DFT results

Task: estimate the r²SCAN result for neutral V_Ti (site 3 of 3) in Ti5MoZn4 in P4/mmm (periodic cell with 40 atoms).
Answer: average displacement of first-nearest-neighbor atoms away from the defect site -0.071 Å and displacement d_max of the most displaced host atom 0.255 Å

Q: What does r²SCAN give for neutral V_Y in BaYPt2P2 in P-3m1 (periodic cell with 24 atoms)?
A: The average displacement of first-nearest-neighbor atoms away from the defect site is -0.010 Å and the displacement d_max of the most displaced host atom is 0.036 Å.

Q: What does r²SCAN give for a neutral Zr-on-Cu antisite in ZrNiCuAl in P-3m1 (32-atom cell)?
A: The average displacement of first-nearest-neighbor atoms away from the defect site is 0.088 Å and the displacement d_max of the most displaced host atom is 0.199 Å.

Task: estimate the r²SCAN result for neutral Ti_Zr (site 3 of 3) in ordered Zr0.625Ti0.375N in P2/m (periodic cell with 32 atoms).
Answer: average displacement of first-nearest-neighbor atoms away from the defect site -0.056 Å and displacement d_max of the most displaced host atom 0.060 Å

Q: What does r2SCAN+rVV10 give for a neutral W vacancy in TaW2MoSe8 in P-6m2 (36-atom cell)?
A: The average displacement of first-nearest-neighbor atoms away from the defect site is 0.032 Å and the displacement d_max of the most displaced host atom is 0.066 Å.

Task: estimate the r²SCAN result for neutral La_Y in Mg5LaY2 in I4/mmm (periodic cell with 40 atoms).
Answer: average displacement of first-nearest-neighbor atoms away from the defect site 0.035 Å and displacement d_max of the most displaced host atom 0.073 Å

Q: What does r²SCAN give for a neutral Ga vacancy (next to 3 Ga, 2 Pt and 4 Zr) in ZrPtGa2 in Pnma (32-atom cell)?
A: The average displacement of first-nearest-neighbor atoms away from the defect site is -0.097 Å and the displacement d_max of the most displaced host atom is 0.160 Å.

Task: estimate the r²SCAN result for neutral V_Ba in BaLa2Te4 in Cmcm (periodic cell with 28 atoms).
Answer: average displacement of first-nearest-neighbor atoms away from the defect site -0.223 Å and displacement d_max of the most displaced host atom 1.034 Å

Task: estimate the r²SCAN result for a neutral Al vacancy (14-fold site) in HfTiCo2Cu2Al2 in P-4m2 (32-atom cell).
Answer: average displacement of first-nearest-neighbor atoms away from the defect site 0.009 Å and displacement d_max of the most displaced host atom 0.171 Å

Task: estimate the PBEsol result for neutral La_Al (5-fold site) in La2Ag4ZnAl3 in C222 (periodic cell with 30 atoms).
Answer: average displacement of first-nearest-neighbor atoms away from the defect site 0.316 Å and displacement d_max of the most displaced host atom 0.389 Å

Task: estimate the PBEsol result for a neutral Ga vacancy in Fe2NiGa in P4/mmm (32-atom cell).
Answer: average displacement of first-nearest-neighbor atoms away from the defect site -0.050 Å and displacement d_max of the most displaced host atom 0.052 Å

Q: What does r²SCAN give for neutral V_Zn (site 2 of 4) in ordered Cd0.5Zn0.5S0.5Se0.5 in R3m (periodic cell with 48 atoms)?
A: The average displacement of first-nearest-neighbor atoms away from the defect site is 0.140 Å and the displacement d_max of the most displaced host atom is 0.192 Å.

Q: What does r²SCAN give for neutral V_Sc in ScNbGe in I4/mmm (periodic cell with 30 atoms)?
A: The average displacement of first-nearest-neighbor atoms away from the defect site is 0.000 Å and the displacement d_max of the most displaced host atom is 0.064 Å.

Q: What does PBEsol give for neutral V_P (site 7 of 8) in ordered Ta0.5Nb0.5MoP2 in P3m1 (periodic cell with 48 atoms)?
A: The average displacement of first-nearest-neighbor atoms away from the defect site is 0.014 Å and the displacement d_max of the most displaced host atom is 0.114 Å.

Q: What does r²SCAN give for neutral V_Al (site 2 of 4) in InAl2P3 in P3m1 (periodic cell with 48 atoms)?
A: The average displacement of first-nearest-neighbor atoms away from the defect site is 0.068 Å and the displacement d_max of the most displaced host atom is 0.109 Å.

Q: What does r²SCAN give for neutral V_Hf (6-fold site) in Hf5AlSn2 in C2/c (periodic cell with 32 atoms) (remark: doubtful: the result may have an error that comes from the set-up or the analysis)?
A: The average displacement of first-nearest-neighbor atoms away from the defect site is -0.144 Å.

Task: estimate the r²SCAN result for neutral Y_In (site 2 of 3) in YSc4In3N8 in Pm (periodic cell with 32 atoms).
Answer: average displacement of first-nearest-neighbor atoms away from the defect site 0.022 Å and displacement d_max of the most displaced host atom 0.047 Å

Task: estimate the r²SCAN result for neutral V_La in MgLaSn in I4/mmm (periodic cell with 30 atoms).
Answer: average displacement of first-nearest-neighbor atoms away from the defect site -0.009 Å and displacement d_max of the most displaced host atom 0.122 Å

Task: estimate the r²SCAN result for neutral V_Cu (site 1 of 3) in Sr2LaCu9 in C2/m (periodic cell with 36 atoms).
Answer: average displacement of first-nearest-neighbor atoms away from the defect site 0.099 Å and displacement d_max of the most displaced host atom 0.114 Å

Task: estimate the r²SCAN result for neutral Fe_Pd in Fe2PtPdNi4 in P4/mmm (periodic cell with 32 atoms).
Answer: average displacement of first-nearest-neighbor atoms away from the defect site -0.035 Å and displacement d_max of the most displaced host atom 0.038 Å

Q: What does r²SCAN give for neutral V_Zr in Zr2CuAs4 in P-4m2 (periodic cell with 28 atoms)?
A: The average displacement of first-nearest-neighbor atoms away from the defect site is -0.029 Å and the displacement d_max of the most displaced host atom is 0.084 Å.

Q: What does r²SCAN give for a neutral La vacancy in LaSc2NO2 in P-3m1 (54-atom cell)?
A: The average displacement of first-nearest-neighbor atoms away from the defect site is 0.032 Å and the displacement d_max of the most displaced host atom is 0.042 Å.

Q: What does r2SCAN+rVV10 give for a neutral Te vacancy (site 3 of 7) in W4STe7 in P3m1 (36-atom cell)?
A: The average displacement of first-nearest-neighbor atoms away from the defect site is -0.224 Å and the displacement d_max of the most displaced host atom is 0.257 Å.

Q: What does r²SCAN give for a neutral Ba vacancy in BaHfAs2 in P63/mmc (32-atom cell)?
A: The average displacement of first-nearest-neighbor atoms away from the defect site is 0.002 Å and the displacement d_max of the most displaced host atom is 0.029 Å.